Simulation summary

| Formula | Space group | System | Theory | Remark | Result |
|---|---|---|---|---|---|
| BaSrIn2I6 | No. 146 | - | LDA | - | atomic volume 44.3 Å^3/atom |
| monoclinic GeO2 | - | (001) facet, 9.6 Å thick | HSE | - | conduction band minimum below the vacuum level 4.77 eV |
| ZrIrGa2 | No. 63 | - | r²SCAN | - | lattice constant a 4.235 Å; unit-cell edge length b 9.734 Å; unit-cell parameter c 6.449 Å; density ρ 10.57 g/cm³; mean nearest-neighbor separation 2.599 Å; avg. distance from Ga to its 12 NNs 2.890 Å |
| In6TeSe2S12 | No. 87 | - | GGA-PBEsol | - | ΔH_f -0.37 eV per atom |
| RbLiBr2 | No. 71 | neutral lithium self-interstitial, 40-atom supercell, referenced to the pure elements | r²SCAN | doubtful | defect formation enthalpy ΔH_f 1.43 eV |
| Mg2Ge2PSb3 | No. 5 | - | r²SCAN | - | atomic volume 28.7 Å^3/atom |
| BaIrNiAs2 | No. 119 | neutral nickel self-interstitial, 25-atom supercell, referenced to the pure elements | GGA-PBEsol | - | defect formation enthalpy ΔH_f 1.15 eV |
| Cd2AlBiO6 | No. 146 | silver incorporated on the cadmium sublattice (site 2 of 2), substitution level 1/8 | HSE | - | theoretical energy gap between occupied and unoccupied states 1.169 eV; net magnetic moment of the simulation cell (spin only) 1 μ_B; largest single-site spin moment (m_max) 0.505 μ_B |
| Ta2CrFe3 | No. 166 | neutral iron-on-chromium antisite defect, 24-atom supercell, referenced to the pure elements | rMS-RPBEl | doubtful: it includes the strain energy of another functional's geometry | defect formation enthalpy ΔH_f -0.63 eV |
| Pt7Ag5 | No. 10 | neutral platinum-site vacancy (next to 7 Ag and 5 Pt), 24-atom supercell | HSE03 | - | electronic DOS in a window of about ±0.4 eV centered on the Fermi energy 0.590 states/eV per atom |
| LiBa3Nb2O9 | No. 164 | neutral lithium-on-barium antisite defect (site 1 of 2), 45-atom supercell, referenced to the pure elements | MACE-MPA-0 (machine-learned potential) | - | defect formation enthalpy ΔH_f 4.94 eV |
| TiCu2Al | Fm-3m | Ga substituting for Ti, 1 in 8 | r²SCAN | - | substitution energy E_sub 1.29 eV |
| Zr2TaSe6 | C2/m | sheet, 1 layer | r2SCAN+D3(BJ) | - | electronic DOS in a window of about ±0.2 eV centered on the Fermi energy 0.335 states/eV per atom |
| CaAlSiH | No. 156 | (11-20) facet, 4.1 Å thick | HSE06+BSE | - | E_b (lowest direct exciton) 0.779 eV; lowest bright exciton energy 0.730 eV |
| Zr2Ag3 | No. 129 | (100) facet, 5.2 Å thick | mBEEF | - | electronic DOS in a window of about ±0.2 eV centered on the Fermi energy 0.890 states/eV per atom |
| CdAs2 | No. 92 | (001) facet, 5.1 Å thick | HSE | - | theoretical direct gap E_g,dir 2.098 eV |